Calculations on a substitutional rhenium dopant (ReSi) in diamond cubic Si (charge 0, spin 1/2, about D2d symmetry, nucleus: Si with 3 Si at 2.36 to 2.37 Å and 1 Re at 2.37 Å, 2.37 Å from the atom with the most spin, mean of 4 alike) with HSE06 (remark: a mean over unlike nuclei or directions) yield an atomic spin population (Voronoi partitioning) of -0.001 electrons, a spin-up minus spin-down s occupation in the atom's PAW sphere of -0.004 electrons, a net p-electron spin within the atom's projector augmented-wave sphere of -0.015 electrons and a d-projected spin magnetization within the atom's PAW sphere of 0.006 electrons. With HSE06, we obtain for a nickel interstitial (Ni_{i}) in 4H-SiC [#186] (4H polytype, charge +2, spin 1, about C3v symmetry, nucleus: Si with 4 C at 1.87 to 1.91 Å, 3.97 Å from the atom with the most spin, mean of 3 alike) an atomic spin population (Voronoi partitioning) of 0.024 electrons, a spin-up minus spin-down s occupation in the atom's PAW sphere of 0.003 electrons, a net p-electron spin within the atom's projector augmented-wave sphere of 0.015 electrons and a d-projected spin magnetization within the atom's PAW sphere of 0.002 electrons. With HSE06, we obtain for the hydrogen–fluorine complex (H_{i}–F_{i}) in baddeleyite-type HfO2 (charge +1, spin 1/2, about C1 symmetry, nucleus: Hf with 7 O at 2.04 to 2.24 Å, 4.25 Å from the atom with the most spin) an atomic spin population (Voronoi partitioning) of 0.005 electrons, a net p-electron spin within the atom's projector augmented-wave sphere of 0.001 electrons and a d-projected spin magnetization within the atom's PAW sphere of 0.004 electrons.